Computed values

[r²SCAN+rVV10] triclinic C18H16MnN5O4 (space group #2): average QTAIM atomic volume of Mn = 8.2 Å^3, average QTAIM atomic volume of C = 9.4 Å^3, average QTAIM atomic volume of O = 14.2 Å^3, average QTAIM atomic volume of N = 13.7 Å^3, average QTAIM atomic volume of H = 6.1 Å^3
[hybrid DFT (HSE06)] Na3LiBe2H8 (space group P-3m1): computed Eg (direct) = 6.22 eV, computed band gap including spin-orbit coupling = 5.82 eV
[hybrid DFT (HSE06)] Mn7FeO10Cl3 (space group Fm-3m): highest Mn on-site moment magnitude within atom-centered spheres = 4.52 Bohr magnetons, highest Fe on-site moment magnitude within atom-centered spheres = 4.08 Bohr magnetons
[DFT (r2SCAN)] tetragonal Mg4Ru (space group #87): N(EF) = 0.43 per eV per atom